[DFT-HSE06] Ge dangling bond backed by two Si and one Ge near the interface of SiO2 on relaxed Si0.5Ge0.5(001), 0.5 Å into the Si0.5Ge0.5 from interface 2 (remark: one site in one model): net spin moment (charge state +1) = 0.00 μB, length of the Ge atom's shortest bond, to Si (charge state +1) = 2.334 Å, intrinsic atomic orbital (IAO) charge of the Ge atom (charge state +1) = 0.23 e
[TASK] interstitial hydrogen near the interfaces of a HfO2/SiO2 bilayer dielectric on Si(001), 0.7 Å into the Si from interface 1, the upper (001) face of Si against SiO2, bonded to 2 Si at charge +1, bonded to 1 Si at charge -1 (remark: one site in one model; a metastable level in HSE06; the same calculation in HSE06 missed its lab check): transition level above valence band of Si (+1/0) = 0.72 eV, transition level above valence band of Si (0/-1) = 0.81 eV
[transition-state theory on r2SCAN+rVV10] hydroxylated monoclinic ZrO2(-111), with 4.5 bridging OH per nm², Mo(C6H6)2 adsorbed, 1.33 nm² cell, gas at 10 Pa (remark: not checked against measurements; a structure isn't fully relaxed): log10 of the equilibrium fractional coverage by the intact molecule, ignoring reactions (250 °C) = -4.5
[optB88-vdW//rev-vdW-DF2] SiH3I on the Si-terminated C49-TiSi2(021) surface (a < c < b) (remark: the same calculation in rev-vdW-DF2 missed its lab check; some starts fell apart, so it may be short-lived): adsorption energy (negative if bound) = -0.38 eV, formation energy (against SiH4(g), HI(g) and H2(g)) = -1.05 eV
[rev-vdW-DF2] single In atom on free-standing ML 1H-TaS2 with one empty S column, where it lands, in a periodic sheet of 46 atoms: work function (on the atom's side) = 5.59 eV
[DD-PBE0] interstitial H in a-InGaZnO4 at a reduced density of 5.24 g/cm³, mean over sites (remark: a learned potential made the glass; not checked against measurements; some of its traps are shallow in r2SCAN, and may ionise in a larger cell): transition level below conduction band (+1/-1) = 0.06 eV, transition level below conduction band (+1/-1, after any downhill hop at each charge) = 0.06 eV
[r2SCAN ΔSCF on r2SCAN+rVV10 geometries] Ru(0001), with a quarter layer of O in hcp hollows (2×2), surface O atom (bonded to 3 Ru, and to Ti of the adsorbate; 0.4 Å above the adsorbate-free surface's top heavy atom; one of 2 alike) beside reacted TiCl4 (split into Cl3Ti (on O and Ru) and Cl (on Ru)), coverage 0.99 per nm² (remark: its lab check passed, but had no case like this; other products may be lower): core-level O 1s binding energy (from the Fermi level, calibrated to one measured line) = 530.22 eV
[PBEsol ΔSCF on r2SCAN+rVV10 geometries] clean Si(100)-p(2×2) with buckled dimers, O atom (in CHO2; bonded to C, and to Si of the surface) of reacted HCOOH (split into CHO2 (on Si) and H (on Si)), coverage 0.85 per nm² (remark: other products may be lower): core-level O 1s binding energy (from the vacuum level of the adsorbate-free surface, calibrated to one measured line) = 537.70 eV
[transition-state theory with Eckart tunneling on r2SCAN-D4//ωB97X-D3(BJ)] the gas-phase ligand exchange NbBr5 + Si2H6 → NbHBr4 + SiH3SiH2Br (remark: not checked against measurements): log10 of the rate constant in cm³ molecule⁻¹ s⁻¹ (100 °C, high-pressure limit) = -24.3, log10 of the rate constant in cm³ molecule⁻¹ s⁻¹ (200 °C, high-pressure limit) = -22.3, log10 of the rate constant in cm³ molecule⁻¹ s⁻¹ (300 °C, high-pressure limit) = -21.0, log10 of the rate constant in cm³ molecule⁻¹ s⁻¹ (400 °C, high-pressure limit) = -20.0
[r2SCAN+rVV10] hydroxyl-covered (0001) face of alpha-Al2O3 with 15.3 bridged OH groups/nm², loss peak (mostly the O-H stretch of OH bonded to two Al; the lower in wavenumber of 2 such) in the infrared difference spectrum (after less before, reacting groups only, field normal to the surface, 20 cm-1 line width) of the step O-H* + SiH3(NSi2H6) → O-SiH3* + disilazane, 1.4 nm² cell (remark: not checked against measurements; the product may have lower forms): infrared intensity lost (per cell, as that of one line of the same height) = 7.4 km/mol
[PBE0-D3(BJ)//ωB97X-D3(BJ)] dipolar dissociation (DD) channel e⁻ + OAc → O⁻ + [CH3CO]⁺ + e⁻ (gas phase), parent molecule: the neutral radical of the acetato ligand (remark: not checked against measurements): thermochemical threshold energy at 0 K = 10.18 eV
[PBEsol ΔSCF on r2SCAN+rVV10 geometries] bare Mo(110), Sn atom (in C4H12N2Sn; bonded to 2 N, and to 4 Mo of the surface) of reacted Sn(NMe2)4 (split into C4H12N2Sn (on Mo) and 2 × C2H6N (on Mo)), coverage 0.89 per nm² (remark: its lab check passed, but had no case like this; its calibration, in a metal, may not carry over; other products may be lower): core-level Sn 3d5/2 binding energy (from the Fermi level, calibrated to one measured line) = 485.12 eV
[DLPNO-CCSD(T)/CBS//B3LYP-D4 plus ωB97M-V/SMD solvation] hydrolytic cleavage of the silicon–carbon bond in Si(OH)3-CH2SiH3 (a molecular model for SiC or SiCO) by H3O⁺ in aqueous acid, 3 further explicit waters, etchant at 1 mol/L, dissociative path (remark: this method missed its lab check; probably too high, as the hydronium must stay beside the bond): Gibbs energy of the product complex relative to the separated reactants (25 °C) = -34.5 kJ/mol
[DD-RSH-CAM] rutile magnesium fluoride, Zr replacing Mg (ZrMg): highest stable charge = 2 e, lowest stable charge = -2 e
[DFT-r2SCAN] silicon carbide (F-43m), vacant Si site at the Si-core Lomer edge dislocation, Burgers vector 1/2⟨110⟩, line along ⟨110⟩, glide plane (001), core structure: 5/7 ring, one defect per 12.3 Å of line (remark: this method missed its lab check in Si; the crystal between the cell's cores is strongly sheared; a neighbour fills the vacancy at the core or in the bulk): binding energy to the dislocation (positive if they attract, Fermi level at mid-gap, charge +1 at the core and +2 in the bulk) = 3.19 eV, binding energy to the dislocation (positive if they attract, charge +2) = 2.97 eV, binding energy to the dislocation (positive if they attract, charge +1) = 3.36 eV
[one-shot HSE06 on r2SCAN+rVV10 orbitals and geometries] a free-standing (100) film of 6 cation layers cut from polar orthorhombic (Pca21) Hf0.5Zr0.5O2, polar axis c, Hf and Zr in alternate planes, 1×2 cell, bare, doped with 1 Ti for Hf per 51 Å² cell, dopants in the outermost cation layer at the face with the lower vacuum level before doping (remark: not checked against measurements): solution energy (taking up rutile TiO2 and giving off monoclinic HfO2) = -0.717 eV per Ti
[r2SCAN+rVV10] wurtzite AlN with Zn on 8.33% of the cation sites and Ti on 8.33% of the cation sites, (0001) film at +2% biaxial strain, one quasi-random Al40Zn4Ti4N48 cell (remark: this method missed its lab check): optical permittivity perpendicular to c = 4.76, optical permittivity along c = 5.13
[DLPNO-CCSD(T)/CBS//B3LYP-D4 plus ωB97M-V/SMD solvation with no outer waters and a literature proton hydration energy] the aqueous equilibrium [Ga(C6H5O2)(H2O)4]²⁺ ⇌ [Ga(C6H4O2)(H2O)4]⁺ + H⁺, ligand, in any protonation state: catecholate (remark: the same calculation in ωB97M-V/SMD missed its lab check; the method's mean absolute error on like measurements is 4.4 log units): pKa at 25 °C = -4.9
[HSE06 ΔSCF on r2SCAN+rVV10 geometries] gaseous trimethoxy(methyl)silane (SiMe(OMe)3), O atom (bonded to C and Si; one of 3 alike), isolated molecule: core-level O 1s binding energy (from the vacuum level, calibrated to one measured line) = 537.82 eV, core-level O 1s binding-energy shift (relative to O bonded to 2 H in gaseous H2O) = -2.08 eV
[CCSD(T)//PBE0-D3(BJ)] gas-phase reaction TaCl4(NC4H8) → TaCl4 + NC4H8, NC4H8: pyrrolidino (remark: not checked against measurements): bond dissociation enthalpy at 298 K = 326.6 kJ/mol
[DFT-r2SCAN] Pca2₁ ZrO2 with Sc on 12.5% and Nb on 12.5% of the cation sites, stress-free, one quasi-random Zr24Sc4Nb4O64 cell, uniform polarization reversal with the polar and spacer layers swapping roles (remark: not checked against measurements): energy of the reversed state relative to the start, with the dopants left in place = 3.1 meV per formula unit, spontaneous polarization (half the charge switched along c) = 51.6 μC/cm²
[ωB97M-V//ωB97X-D3(BJ)] gas-phase dissociation MoCl(NMe2) → MoCl + NMe2 (remark: not checked against measurements): bond dissociation energy at 0 K = 2.92 eV
[r2SCAN-D4/SMD//B3LYP-D4] the aqueous cleavage of the Si-Si bond of Si(GeH3)(SiH3)(OH)-SiH3 (a cluster model of SiGe) by water, 3 further explicit waters, in pure water, direct path with no adduct (remark: this method missed its lab check): Gibbs energy barrier at 25 °C (largest rise from the reactants or any minimum reached first) = 107.3 kJ/mol, log10 of the Eyring rate per bond in s⁻¹ (25 °C, in pure water) = -6.0
[harmonic transition-state theory on rev-vdW-DF2] elementary step SiHI* + * → SiH* + I* on TaSi2(10-12) with Si termination (remark: this method missed its lab check on barriers): log10 of the forward rate constant in s⁻¹ (200 °C) = 7.1, log10 of the forward rate constant in s⁻¹ (300 °C) = 8.1, log10 of the forward rate constant in s⁻¹ (400 °C) = 8.8
[PBE0-D3(BJ)//ωB97X-D3(BJ)] the gas-phase ion-pair formation e⁻ + CH2BrI → CH2I⁺ + Br⁻ + e⁻ (remark: not checked against measurements): thermochemical threshold energy at 0 K = 7.92 eV
[r2SCAN+rVV10] monoclinic As2Se3 (P21/c), Sb on As's site, on the 4e site with 3 Se neighbours at a mean 2.43 Å: Bader charge of the Sb atom (defect charge 0) = 0.94 e
[transition-state theory on ωB97M-V//r2SCAN+rVV10 with a CCSD(T) cluster correction] α-cristobalite SiO2(101) with 4.9 single silanols per nm², reaction O-GaMe2* + NH3 → O-GaMe(NH2)* + CH4 (co-reactant's ligand exchange; following O-H* + GaMe3 → O-GaMe2* + CH4; the grafted Ga is bonded to one O and one OH of the surface), 1.63 nm² cell (remark: r2SCAN+rVV10 missed its lab check on barriers): log10 of the rate of crossing the barrier in s⁻¹ (from the gas at 1 Torr, per free site, 300 °C) = -2.9, log10 of the rate of crossing the barrier in s⁻¹ (from the gas at 1 Torr, per free site, 400 °C) = -2.2, log10 of the rate constant of crossing the barrier in s⁻¹ (from the adsorbed state, 100 °C) = -7.9, log10 of the rate constant of crossing the barrier in s⁻¹ (from the adsorbed state, 200 °C) = -3.9, log10 of the rate constant of crossing the barrier in s⁻¹ (from the adsorbed state, 300 °C) = -1.2, log10 of the rate constant of crossing the barrier in s⁻¹ (from the adsorbed state, 400 °C) = 0.6
[rev-vdW-DF2] Rh2Si (Pnma), (011) face, outer planes as cut: Si2/Si2/Rh2/Rh2 at depths of 0.0/1.0/1.1/2.1 Å, axes: 5.5 × 3.9 × 7.4 Å (remark: not checked against measurements): surface energy (at mid-range chemical potentials) = 2.38 J/m², surface energy (Si-poor limit) = 2.71 J/m², surface energy (Si-rich limit) = 2.05 J/m²
[r2SCAN+rVV10 on rescaled rev-vdW-DF2 geometries] δ-Ni2Si(100) slab in which one Ni atom 3.8 Å below the Ni-terminated surface is replaced by Ag, axes b < a < c (remark: the same calculation in rev-vdW-DF2 missed its lab check on pure metals; the clean slab may be magnetic): substitution energy (Ag taken from solid Ag, Ni returned to ferromagnetic solid Ni) = 2.14 eV
[r2SCAN ΔSCF] rutile titanium dioxide (P42/mnm), W replacing Ti (WTi), charge +2, atom: Ti with 6 O at 1.87 to 2.06 Å, 3.0 Å from the defect (remark: such values missed their lab check, which had only other elements): core-level Ti 2p binding-energy shift (relative to the perfect crystal) = 0.08 eV, initial-state part of the Ti 2p shift (relative to the perfect crystal) = 0.06 eV, final-state (screening) part of the Ti 2p shift (relative to the perfect crystal) = 0.02 eV
[a mean-field microkinetic model on r2SCAN+rVV10//rev-vdW-DF2 (worse than guessing on published processes)] thermal ALD of RuAl on Al-terminated RuAl(100) from [RuCl2(CO)3]2, then Al(C2H5)3, doses: 10 Pa for 2 s then 100 Pa for 10 s, with 5 s purges (remark: this model missed its lab check; growth from the precursor alone may be false; the model has no sink for the precursor's carbon, so any that stays limits growth; no growth of RuAl, with solid Al2O3 favoured; that may be false, as this functional puts deposition too far uphill; the co-reactant alone keeps depositing its own metal): net Al growth per cycle (400 °C) = 0.00 atoms/nm², net Ru growth per cycle (400 °C) = 0.00 atoms/nm²
[r2SCAN+rVV10] Zr-alloyed SrTiO3 perovskite with 1 Zr on the Ti sublattice per 4 formula units, (001) film at 0% biaxial strain, space group P1, pseudocubic axes a ≤ b (remark: this method missed its lab check; for one orientation of the dopants; the cell is polar, so this may be a frozen ferroelectric's response; r2SCAN+rVV10 missed a lab check of how strain shifts anatase's soft mode; omits the quantum motion that keeps real SrTiO3 non-polar): soft-mode frequency along a = 97 cm-1, soft-mode frequency along b = 132 cm-1, soft-mode frequency along c = 55 cm-1, soft-mode share of the ionic permittivity along a = 0.14, soft-mode share of the ionic permittivity along b = 0.20, soft-mode share of the ionic permittivity along c = 0.12